Calculated properties

At the HSE06 on r2SCAN geometries level, an O atom (bonded to 3 In; 2.81 Å from the defect) at interstitial H (charge -1; as a hydroxyl; nearest metals Ga at 2.7 Å, Zn at 2.7 Å, In at 2.9 Å, In at 2.9 Å and In at 3.1 Å) in a-InGaZnO (In:Ga:Zn = 2:2:1) (remark: such values missed their lab check; a learned potential made the glass; metals trap two of the electrons, and in HSE06 such forms are almost never as stable as charge +1) shows a ¹⁷O quadrupolar coupling constant C_Q of 5.72 MHz. According to harmonic transition-state theory on optB88-vdW//rev-vdW-DF2, the reaction Al(CH3)Cl* → Al(CH3)* + Cl* on Al-terminated Al3Ta(110) (remark: the same calculation in rev-vdW-DF2 missed its lab check on barriers) has a log10 of the forward rate coefficient in s⁻¹ at 200 °C of 8.4, a log10 of the forward rate coefficient in s⁻¹ at 300 °C of 9.4, a log10 of the forward rate coefficient in s⁻¹ at 400 °C of 10.1 and a base-10 logarithm of the per-site reverse rate constant in s⁻¹ at 300 °C and unit coverages of 13.1. At the r2SCAN level, rhombohedral LiTaO₃ [R3c, No. 161] (structure type LiNbO₃, equal biaxial tensile strain parallel to (101̄0), stress-free along the normal) (remark: past the first instability in r2SCAN) shows a strain energy E_s at biaxial strain ε = 6% of 60.6 meV atom⁻¹, a strain energy E_s at biaxial strain ε = 8% of 96.8 meV atom⁻¹, a strain energy E_s at biaxial strain ε = 9% of 115.1 meV atom⁻¹ and a strain energy E_s at biaxial strain ε = 10% of 132.9 meV atom⁻¹. According to ωB97M(2)//PBE0-D3(BJ), the gas-phase reaction Ge2H6 → GeH(GeH3) + H2 (remark: the same calculation in ωB97M-V missed its lab check) has an enthalpy of activation at 298 K (one step) of 197.6 kJ/mol. At the RPBE-D3//r2SCAN+rVV10 level, HCl adsorption on fluorinated bixbyite In₂O₃(111), bridging F coverage 3.4 nm⁻² (0.56 intact molecules per nm²) (remark: not checked against measurements; at best metastable, as a reacted form is lower in r2SCAN+rVV10) shows an adsorbate binding energy E_b (more negative = stronger binding) of -0.10 eV. At the B3LYP-D4/C-PCM with no outer waters level, the water-solvated [MoO(H₂O₂)(O₂)₂(H₂O)] complex (roughly pentagonal bipyramidal, singlet, ligand bound by 4 O and 1 OH, protonated at O and coordinated O; ligand, in any protonation state: peroxide) shows a distance from Mo to the nearest O donor atom of the ligand of 1.930 angstrom, a longest bond length from Mo to the ligand's O of 1.940 Å, a bond length from Mo to the ligand's OH of 2.608 Å, a Mo–oxo bond length of 1.673 angstrom and a molybdenum–water bond length of 2.136 angstrom. According to CCSD(T) with measured sublimation enthalpies and rev-vdW-DF2's formation energy of the solid, the reaction Al(C2H5)3(g) + Rh(CH2CHCH2)(CO)2(g) → RhAl(s) + CH3CHCH2(g) + 3 C2H4(g) + 2 CO(g) + H2(g) has a ΔH(298 K) of reaction of 0.08 eV. According to r2SCAN+rVV10, the reaction O-H* + MoCl5 → O-MoCl4* + HCl at a full inhibitor layer of butylsilane (bound by SiH3(nBu) + H* → SiC4H11* + H2; 2.7 per nm²), less one molecule per cell, on amorphous Al₂O₃ with 7.2×10¹⁴ OH/cm² (1.11 nm² supercell) (remark: one patch of a glass that a learned potential made; the slab has a lower form) has a Bader net atomic charge of the reacting O at the saddle point of -1.26 e, a Bader net atomic charge of the reacting H at the saddle point of 0.51 e, a Bader net atomic charge of the reacting Mo at the saddle point of 2.21 e and a Bader net atomic charge of the reacting Cl at the saddle point of -0.50 e. According to transition-state theory on RPBE//r2SCAN+rVV10, the etch step NF3(g) → F (on 1 Mg) + NF2 (on 3 Mg and 1 O) (NF3 breaking its N-F bond) on bare MgO(100) (1.41 nm² cell) (remark: not checked against measurements) has a log₁₀ of the barrier-crossing rate (s⁻¹ per free site) from the gas phase at 25 °C and 1 Torr of -19.1, a log₁₀ of the barrier-crossing rate (s⁻¹ per free site) from the gas phase at 250 °C and 1 Torr of -9.9 and a log₁₀ of the barrier-crossing rate (s⁻¹ per free site) from the gas phase at 600 °C and 1 Torr of -4.8. At the r2SCAN level, P21/c-phase HfO₂ with 12.5% Si on cation sites, the dopants filling adjacent cation planes in turn, with the plane normal along the polar phase's b axis (fully relaxed Hf₂₈Si₄O₆₄ supercell) (remark: not checked against measurements; the monoclinic phase is strongly distorted) shows a mean electronic dielectric constant of 4.41. At the ωB97M-V//ωB97X-D3(BJ) level, WCl₄(NH₂)⁻(g) → WCl₄(g) + NH₂⁻(g) (remark: not checked against measurements) shows a 0 K dissociation energy of 5.50 eV. At the HSE06 level, substitutional Tc on the Ga site in hexagonal GaN (total magnetization (μB): 1 for q = +1, 0 for q = 0) (remark: such barriers missed their lab check, and real ones can be far lower) shows a classical electron capture barrier at charge +1 from the configuration coordinate diagram of 0.07 eV, an E_b (Marcus), electron capture, q = +1 of 0.06 eV and a non-radiative hole-capture barrier by Marcus theory, starting from charge state 0 of 1.77 eV.